Computed values

CuLa2P3Rh4 (P-4m2, #115) by r2SCAN meta-GGA -> reflectivity for light of wavelength 450 nm 44 %, reflectivity for light of wavelength 550 nm 48 %, reflectivity for light of wavelength 633 nm 53 %, reflectivity for light of wavelength 650 nm 54 %
Fe7Ge6Ti4 (Im-3m, #229) by r2SCAN meta-GGA -> imaginary part of the dielectric constant due to interband transitions at 3 eV 16, imaginary part of the dielectric constant due to interband transitions at 5 eV 10